DFT results

crystal  symmetry  system  theory  remark  result
dried amorphous SiO₂ surface exposing strained Si sites (free OH density 1.4 nm⁻²)  -  reaction [C4H9S]* + MoO2Cl2 → Cl* + [C4H9S]MoO2Cl at a full inhibitor layer of butanethiol (bound by BuSH → C4H9S* + H*; 0.7 per nm²), 1.45 nm² supercell, gas pressure 10 Pa  transition-state theory on optB88-vdW//r²SCAN+rVV10  not checked against measurements; one patch of a glass that a learned potential made; the slab has a lower form; with estimated vibrations  activation energy for reaction out of the adsorbed state from the Arrhenius equation at 400 °C 1.00 eV; log k (base 10, k in s⁻¹) for the surface reaction from the adsorbed state at 400 °C 4.3; log10(k_rev/s⁻¹) at 400 °C 5.7; base-10 logarithm of the product desorption rate constant in s⁻¹ at 400 °C 12.5; lg of the reactive collision probability at the surface at 400 °C -7.7
columbium (Nb)  Im3̄m  W substituting for Nb at the (112) coherent twin boundary, with an in-plane translation away from the ideal structure  RPBE on r²SCAN geometries  not checked against measurements  E_seg at the site nearest the fault plane, negative for binding 0.125 eV; minimum segregation energy among sites near the fault, negative if attractive 0.021 eV
a single Ru adatom on Co(10-10)  -  -  transition-state theory on r²SCAN+rVV10 with RPBE's prefactor  this method missed its lab check on barriers; the prefactor is assumed, and may be tenfold off  Γex per path for adatom exchange with a surface atom at 25 °C 0.00012 s⁻¹; Γex per path for adatom exchange with a surface atom at 100 °C 0.23 s⁻¹; Γex per path for adatom exchange with a surface atom at 250 °C 1300 s⁻¹; Γex per path for adatom exchange with a surface atom at 400 °C 150000 s⁻¹
gaseous Sb(SiMe3)2  -  name: bis(trimethylsilyl)antimony  CCSD(T)//ωB97X-D3(BJ)  not checked against measurements  IE_v 7.46 eV; vertical first electron affinity 1.64 eV; adiabatic electron affinity (AEA) 1.83 eV; first VDE of the corresponding monoanion 2.01 eV
C_S in freestanding 1L WS₂ (2H phase, biaxial strain ε = +2%)  -  -  HSE06  a lower bound, as the guest's own compounds aren't counted; not checked against measurements  formation energy in the neutral charge state in the W-rich limit, with C referenced to graphite 2.59 eV; formation energy in the neutral charge state in the S-rich limit, with C referenced to graphite 3.94 eV
(111) face of bare copper  -  ordered monolayer of the carboxylic acid C12H25NO2 (R-COOH → RCOO* + ½ H2, R = 11-aminoundecyl), Γ = 5.21 molecules nm⁻², 2/cell  r²SCAN+rVV10 on rev-vdW-DF2 geometries  not checked against measurements  energy of reaction per attached molecule starting from the unfunctionalised substrate and the gas (negative if downhill) -1.77 eV; Φ_bare 4.95 eV
gaseous Zr(MeCp)2Me(OMe)  -  name: methoxo(methyl)bis(methylcyclopentadienyl)zirconium  binary-encounter-Bethe (BEB) theory on Hartree-Fock orbitals with an ωB97M-V threshold  not checked against measurements; Hartree-Fock's electronic state may differ from DFT's  electron-impact total ionization cross section (TICS) at 8 eV 0.0141 Å²; electron-impact total ionization cross section (TICS) at 10 eV 0.971 Å²; electron-impact total ionization cross section (TICS) at 12 eV 2.79 Å²; electron-impact total ionization cross section (TICS) at 15 eV 6.09 Å²; electron-impact total ionization cross section (TICS) at 20 eV 13.9 Å²; electron-impact total ionization cross section (TICS) at 30 eV 25.7 Å²
a-TiO₂ with an OH site density of 4.1 sites/nm²  -  reaction [C5H5N]H* + Ru(EtCp)2 → [C5H5N]Ru(EtCp)* + EtCpH (Ru(EtCp)2 = bis(ethylcyclopentadienyl)ruthenium) at a full inhibitor layer of pyridine (bound by pyridine + H* → C5H6N*; 1.4 per nm²), less one molecule per cell,, lateral cell area: 1.46 nm²  optB88-vdW//r²SCAN+rVV10  not checked against measurements; one patch of a glass that a learned potential made  transition-state energy referenced to the reactants at infinite separation 0.86 eV; activation barrier from the adsorbed state 2.00 eV; reaction energy from the separated reactants to the adsorbed products -0.04 eV; reaction energy from the separated reactants to the separated products 0.61 eV
w-aluminium nitride  -  Cr dopant on an Al site (Cr(Al))  r2SCAN  -  dNN(Cr–N) at q = +1 1.87 Å; off-center distance of the Cr dopant, charge state +1 0.03 Å; dNN(Cr–N) at q = 0 1.96 Å; off-center distance of the Cr dopant, charge state 0 0.07 Å; dNN(Cr–N) at q = -1 2.02 Å; off-center distance of the Cr dopant, charge state -1 0.02 Å
Y_Hf–V_O complex at the head-to-tail 90° (011) domain wall in orthorhombic Pca21 HfO₂  -  a twin that exchanges b and c, by the operation (a,c,b), charge +1, defect at (0, 0, 0) and (0.25, -0.25, -0.25) of the non-polar parent's cell, 3-fold O site, one defect per 74 Å² of wall  r²SCAN+rVV10  not checked against measurements; the periodic cell distorts the wall's potential step; the wall slides freely from some places; uncorrected for its images' field, which can attract the wall  binding energy between defect and domain wall, Eb > 0 for attraction 0.720 eV
hydrogenated amorphous silicon, with 10% H (modelled as H12Si108)  -  reaction Si-Si + HF → Si-F + H-Si of one molecule with one Si-Si bond, mean over 2 typical bonds  r²SCAN+rVV10  barely checked against measurements; a learned potential made the glass; probably about 0.2 eV too low, to judge by coupled cluster on molecules; many such bonds gave no path  E_act with respect to the molecule's most favorable state next to the bond 0.68 eV
the gas-phase reaction GaCl3(AsH3) → GaCl3 + AsH3  -  -  a collision-limit estimate on CCSD(T)//PBE0-D3(BJ)  not checked against measurements  upper-limit estimate of log10(k∞ / s⁻¹) at T = 200 °C 11.5; upper-limit estimate of log10(k∞ / s⁻¹) at T = 300 °C 12.5; upper-limit estimate of log10(k∞ / s⁻¹) at T = 400 °C 13.1